Computed values

copper gallium oxide (P3m1, #156), P = 4 GPa
functional: RPBE+D3
D(E) averaged from about 0.2 eV below to about 0.2 eV above E_F: 0.439 states/eV per atom
avg. Fermi velocity v_F: 1.170 10⁵ m/s

zinc metatitanate (Pna21, #33), +1.5% biaxial strain parallel to (001)
functional: rigid-ion Morse (force field)
remark: doubtful; without LO-TO splitting
highest Γ-point phonon frequency: 799 1/cm